Calculated properties

| compound | case | method | remark | NQCC C_Q for Ga-71 [MHz] | quadrupolar asymmetry |
|---|---|---|---|---|---|
| a-InGaZnO4 (cooling rate 270 K/ps) | Ga atom (bonded to 5 O; 3.66 Å from the defect) at an O vacancy (charge 0; the missing O was bonded to 1 In and 3 Zn; nearest metals In at 1.4 Å, Zn at 1.7 Å, Zn at 2.1 Å, Zn at 2.4 Å and Ga at 3.7 Å) | r²SCAN | such values missed their lab check; a learned potential made the glass; the sign means little, as η is near 1 | 15.1 | 0.92 |